At the BEEF-vdW on rev-vdW-DF2 geometries level, an ordered monolayer of the alcohol C12H26O (R-OH → RO* + H*, R = dodecyl, H* on a surface anion) on clean rutile GeO2(110) (remark: this kind of calculation missed its lab check; sensitive to the slab's thickness; at one density or more, protons moved, so the layer isn't quite the equation's product) shows an energetically most favorable coverage on a per-molecule basis (out of 2.8, 3.74 and 4.2) of 3.74 molecules/nm².
According to optB88-vdW on rev-vdW-DF2 geometries, an ordered monolayer of the alcohol C18H38O (R-OH → RO* + H*, R = octadecyl, H* on a surface anion) on bare tetragonal SrTiO3(001), TiO2-ended (remark: this kind of calculation missed its lab check; at one density or more, protons moved, so the layer isn't quite the equation's product) has an optimal packing density in terms of energy per molecule, comparing 3.3 and 4.95 of 3.30 molecules/nm².
At the BEEF-vdW on rev-vdW-DF2 geometries level, an ordered monolayer of the sulfonic acid C10H5F17O3S (R-SO3H → RSO3* + ½ H2, R = 1H,1H,2H,2H-perfluorodecyl) on bare Ag(111) (remark: this kind of calculation missed its lab check) shows an energetically most favorable coverage on a per-molecule basis (out of 2.32, 2.78 and 3.47) of 3.47 molecules/nm².
At the rev-vdW-DF2 level, an ordered monolayer of the thiol C11H24S (R-SH → RS* + H*, R = undecyl, H* on a surface anion) on bare wurtzite ZnO(10-10) (remark: this kind of calculation missed its lab check) shows an energetically most favorable coverage on a per-molecule basis (out of 2.98, 3.98 and 4.47) of 2.98 molecules/nm².
According to optB88-vdW on rev-vdW-DF2 geometries, an ordered monolayer of the alkyne C6H10 (C-H* + R-C≡CH → C-CH=CHR*, R = butyl) on H-capped diamond(111), each top C atom bonded to exactly one H (remark: this kind of calculation missed its lab check) has an energetically most favorable coverage on a per-molecule basis (out of 3.65, 4.56 and 5.21) of 5.21 molecules/nm².
According to optB88-vdW on rev-vdW-DF2 geometries, an ordered monolayer of the carboxylic acid C7HF5O2 (R-COOH → RCOO* + H*, R = pentafluorophenyl, H* on a surface anion) on bare α-Al2O3(0001) (remark: this kind of calculation missed its lab check; at one density or more, a surface atom has sunk, which raises the work function, and another form may be as low) has an energetically most favorable coverage on a per-molecule basis (out of 2.04, 2.56 and 3.41) of 2.04 molecules/nm².
According to optB88-vdW on rev-vdW-DF2 geometries, an ordered monolayer of the phosphonic acid C12H27O3P (R-PO(OH)2 → RPO3H* + H*, R = dodecyl, H* on a surface anion) on bare monoclinic ZrO2(001) (remark: this kind of calculation missed its lab check; at one density or more, includes a rearrangement of the surface; at one density or more, protons moved, so the layer isn't quite the equation's product) has an optimal packing density in terms of energy per molecule, comparing 2.48 and 3.73 of 2.48 molecules/nm².
According to r2SCAN+rVV10 on rev-vdW-DF2 geometries, an ordered monolayer of the amine C4H11N (R-NH2 → RNH2*, R = butyl) on adsorbate-free NiAl(110) (remark: this kind of calculation missed its lab check) has an optimal packing density in terms of energy per molecule, comparing 3.46 and 4.33 of 3.46 molecules/nm².
At the optB88-vdW on rev-vdW-DF2 geometries level, an ordered monolayer of the phosphonic acid C6H2F5O3P (R-PO(OH)2 → RPO3H* + ½ H2, R = pentafluorophenyl) on bare Ta(110) surface (remark: this kind of calculation missed its lab check) shows an energetically most favorable coverage on a per-molecule basis (out of 3.26, 3.72 and 4.35) of 3.26 molecules/nm².
At the BEEF-vdW on rev-vdW-DF2 geometries level, an ordered monolayer of the phosphonic acid C4H11O3P (R-PO(OH)2 → RPO3H* + ½ H2, R = butyl) on bare Pd(111) surface (remark: this kind of calculation missed its lab check; r2SCAN+rVV10's magnetism here may be an artefact) shows an energetically most favorable coverage on a per-molecule basis (out of 3.81, 4.36 and 5.09) of 3.81 molecules/nm².
At the rev-vdW-DF2 level, an ordered monolayer of the thiol C7H8S (R-SH → RS* + ½ H2, R = benzyl) on bare Ir(111) surface (remark: this kind of calculation missed its lab check) shows an energetically most favorable coverage on a per-molecule basis (out of 3.93, 4.49 and 5.24) of 3.93 molecules/nm².
At the rev-vdW-DF2 level, an ordered monolayer of the amine C6H7N (R-NH2 → RNH2*, R = phenyl) on bare Au(111) surface (remark: this kind of calculation missed its lab check; without the herringbone reconstruction; at one density or more, no molecule is bonded to the surface; at one density or more, not every molecule is bonded to the surface) shows an energetically most favorable coverage on a per-molecule basis (out of 3.43, 3.92 and 4.58) of 3.92 molecules/nm².
According to optB88-vdW on rev-vdW-DF2 geometries, an ordered monolayer of the carboxylic acid C8H8O2 (R-COOH → RCOO* + H*, R = benzyl, H* on a surface anion) on bare (-111) surface of the monoclinic polymorph of HfO2 (remark: this kind of calculation missed its lab check) has an optimal packing density in terms of energy per molecule, comparing 2.29 and 4.58 of 2.29 molecules/nm².
According to optB88-vdW on rev-vdW-DF2 geometries, an ordered monolayer of the sulfonic acid C12H26O3S (R-SO3H → RSO3* + H*, R = dodecyl, H* on a surface anion) on clean rutile TiO2(110) (remark: this kind of calculation missed its lab check; sensitive to the slab's thickness; at one density or more, not every molecule is bonded to the surface; at one density or more, protons moved, so the layer isn't quite the equation's product) has an energetically most favorable coverage on a per-molecule basis (out of 2.61, 3.49 and 5.23) of 2.61 molecules/nm².
At the r2SCAN+rVV10 on rev-vdW-DF2 geometries level, an ordered monolayer of the thiol C10H5F17S (R-SH → RS* + ½ H2, R = 1H,1H,2H,2H-perfluorodecyl) on adsorbate-free ZrN(100) (remark: this kind of calculation missed its lab check) shows an energetically most favorable coverage on a per-molecule basis (out of 2.73, 3.18 and 3.82) of 2.73 molecules/nm².
At the rev-vdW-DF2 level, an ordered monolayer of the carboxylic acid C3H6O2 (R-COOH → RCOO* + ½ H2, R = ethyl) on bare Ni(111) surface (remark: this kind of calculation missed its lab check) shows an energetically most favorable coverage on a per-molecule basis (out of 3.85, 4.81 and 5.5) of 4.81 molecules/nm².